Computed values

Calculations on Mo at the coincidence boundary between Ru (0001) and hexagonal wurtzite AlN (000-1) terminated by N (one solute atom per 0.76 nm², matched at 4:3 surface cells, rotated by 30°, AlN strained by 0.5% and 0.5%) with DFT (r2SCAN) (remark: this method missed its lab check; an idealized interface, with no sites tried inside the AlN) yield a Rice-Wang strengthening energy per solute atom (positive = strengthening, negative = embrittling), solute remaining on the Ru surface of 0.35 eV and a W_sep(segregated) − W_sep(clean), solute on the Ru free surface of 0.07 J/m^2.

Calculations on a substitutional Rh impurity at the Zn site in ordered ZnSe0.25S0.75 in P-43m (an ordered alloy) with r2SCAN with HSE06 band edges yield a ZPL energy for hole capture by the -1 charge state of 2.19 eV, a lattice reorganization energy λ (h⁺ capture, initial q = -1) of 0.42 eV, an average phonon energy ⟨ħω⟩ for hole trapping at a defect of charge -1 of 23 meV, a lower-bound Huang-Rhys factor for capture of a hole by the defect with charge -1 of 18.0, a classical barrier height Eb for nonradiative h⁺ capture at q = -1 of 1.86 eV and a luminescence band width at 300 K for capture of a hole by the defect with charge -1 of 0.36 eV.

Calculations on the band of the antisymmetric Si-N stretch of N bonded to Hf and three Si (the lower in wavenumber of 2 such; one mode per cell) at the reacting site after the step N-H* + HfCl4 → N-HfCl3* + HCl on a-Si3N4 surface model with NH2 and NH terminations (areal densities of 4.3 and 4.3 nm⁻², respectively) (1.2 nm² cell) with rev-vdW-DF2 (remark: one small patch, and a learned potential made the glass; the product may have lower forms) yield an avg. bond length (stretching bonds) of 1.796 Å.

Calculations on gaseous SbCl2(NEt2) (name: dichloro(diethylamido)antimony) with binary-encounter-Bethe (BEB) theory on Hartree-Fock orbitals with an ωB97M-V threshold (remark: this method missed its lab check) yield a total electron-impact ionization cross section at the peak of 22.7 Å².

Calculations on the reaction O-SnCl3* + H2O → O-SnCl2(OH)* + HCl (co-reactant's ligand exchange; following O-H* + SnCl4 → O-SnCl3* + HCl; the grafted Sn is bonded to one O of the surface) on α-cristobalite SiO2(101) with 4.9 single silanols per nm² (1.63 nm² cell) with r2SCAN+rVV10 yield a zero-point correction to the barrier height measured from the adsorbed reactants of -0.13 eV, a change in zero-point energy from the separated reactants to the transition state of 0.00 eV, a ZPE correction to the pre-reaction adsorption energy of 0.12 eV and a zero-point vibrational energy (ZPVE) correction to the energy of reaction, from separated reactants to separated products of -0.05 eV.

Calculations on P-4m2 InAlP2 doped with 1.4×10²¹ cm⁻³ Be (12.5% of the Al sites) (ordered alloy, periodic array of neutral dopants, at the undoped r2SCAN lattice, no spin-orbit coupling) with LAK on r2SCAN geometries (remark: the same calculation in HSE06 missed its lab check) yield a calculated band gap change of the undoped host at the same hole concentration in a jellium background of 0.048 eV, a conductivity effective mass of the undoped host with an equal hole concentration in jellium of 0.740 mₑ and a bare plasma energy of the undoped host with the same number of holes in jellium of 1.59 eV.

With scalar-relativistic ωB97M-V, we obtain for a single gas-phase pair of neutral Lu and Ta atoms (lowest electronic state found, head-on collision, by centre-of-mass energy) (remark: not checked against measurements; lacks spin-orbit coupling, which matters here) a closest-approach distance at 1 eV of 2.031 Å, a closest-approach distance at 3 eV of 1.892 Å, a closest-approach distance at 10 eV of 1.668 Å, a closest-approach distance at 30 eV of 1.448 Å and a closest-approach distance at 100 eV of 1.192 Å.

Calculations on a C atom (in C5H14NSi; bonded to 3 H and Si; one of 3 alike) of reacted SiMe3(NMe2) (split into C5H14NSi (on Ti) and H (on Ti)) on adsorbate-free Ti(0001) (coverage 0.84 per nm²) with r2SCAN ΔSCF on r2SCAN+rVV10 geometries (remark: not checked against measurements; other products may be lower; the hole is probably overscreened in this small cell; a charge-transfer final state, so the main line may lie higher) yield a core-level C 1s binding-energy shift (relative to C bonded to 3 H and Si in gaseous SiMe3(NMe2), after adding the adsorbate-free surface's work function) of 0.18 eV and a final-state term of ΔEB(C 1s) relative to C bonded to 3 H and Si in gaseous (CH3)3SiN(CH3)2 (adsorbate-free work function φ added to the surface EB) of -1.36 eV.